Simulation summary

| formula | space group | theory | E$_{latt}$ [kJ mol⁻¹] |
|---|---|---|---|
| B2C18O4F12 | P21/c | r²SCAN+rVV10 | 226.4 |